Calculated properties

With r²SCAN+U, we obtain for Ta2Sn2Cu3O12 (space group Pn-3) (remark: the magnetic order is undecided) a largest atomic magnetic moment of 0.70 Bohr magnetons, a net magnetization of 0.00 T and a min(E_non-FM) − EFM of -0.2 meV per magnetic atom. With r2SCAN meta-GGA, we obtain for a (01-12)-oriented surface of Cd4Ag15O20 (space group R3c) a surface energy σ of 0.9 J m-2. Calculations on Hf6CeN9 (space group R-3) with GGA-PBEsol (remark: the magnetic order is undecided) yield a net magnetization of 0.0 Bohr magnetons per atom. With r²SCAN+U, we obtain for Nd3Cu2Hf(PO4)(SO4)3(TeO3)4 (space group P1) a formation energy of -2.1 eV/atom.